Calculated properties

| compound | space group | case | theory | remark | result |
|---|---|---|---|---|---|
| silver(I) chloride | - | film, in (001) orientation,, thickness ≈ 11 Å, Na substituted for the outermost Ag | PBE0@PBE | - | ionization energy 6.17 eV |
| rock salt tin arsenide | - | Si(As), substitution level 1/16 | r2SCAN | - | mean density of states in a window of roughly ±0.4 eV centred on E_F 0.346 states/eV per atom |
| P2S3 | C2/m | - | PBE+D3(BJ) | - | bulk modulus B_0 28 GPa |
| hexagonal C₃GeSi₄ | P6₃mc | - | HSE06 | - | computed widest gap in the density of states around E_F 0.651 eV; computed highest occupied to lowest unoccupied eigenvalue gap 0.651 eV |
| Cd3ZnTe4 | Amm2 | - | AM05 | - | formation energy from the elements -0.28 eV per atom |
| orthorhombic S₃SeSn₂ | Imm2 | (110) surface plane, 15.7-Å-thick slab | PBEsol | - | computed lowest direct bandgap 0.522 eV |
| rhombohedral Sb₂SeTe₂ | R3m | - | r2SCAN+D3(BJ) | - | formation energy from the elements -0.17 eV per atom |
| orthorhombic copper germanium selenide | - | (010) surface plane, 11.9-Å-thick slab | PBEsol | doubtful: it includes the strain energy of another functional's geometry | surface energy per unit area 0.32 J m-2 |
| tetragonal CrN₂Ti | P4/mmm | - | PBEsol | - | length of lattice vector a 2.940 angstrom; unit-cell parameter c 4.132 angstrom; crystallographic density D_x 5.944 g/cm3; mean NN distance 2.066 angstrom; shortest interatomic distance d_min 2.066 angstrom |
| cubic InPd | Pm3̄m | (110) surface plane, 13.8-Å-thick slab | PBEsol | - | vacuum work function 4.62 eV |
| S₃Se₅Ta₄ | - | atomically thin sheet | HSEsol | doubtful: this k-mesh is coarse for a metal | vacuum work function 5.76 eV |
| trigonal H₂NiO₂ | P3̄m1 | atomically thin sheet, number of layers: 2 | rev-vdW-DF2 | - | electron effective mass 0.76 m₀ |